Calculated properties

According to r2SCAN molecular dynamics, the recoil ejection of Ti from the surface of initially bare TiN(100), then modified (N replaced by O: 8.4 per nm²) (kick along the outward normal to the Ti atom, which has 2 Ti-N and 3 Ti-O bonds to the surface and lies 0.36 Å below the highest atom, 0.71 nm² cell at 0 K, one trajectory after a recoil of 6.922 eV) has an attractive force drawing Ti back to the surface after 10.02 fs of 2.10 eV/Å, an attractive force drawing Ti back to the surface after 21.41 fs of 2.49 eV/Å, an attractive force drawing Ti back to the surface after 34.43 fs of 2.65 eV/Å, an attractive force drawing Ti back to the surface after 47.39 fs of 2.05 eV/Å, an attractive force drawing Ti back to the surface after 67.04 fs of 1.18 eV/Å and an attractive force drawing Ti back to the surface after 86.69 fs of 0.70 eV/Å.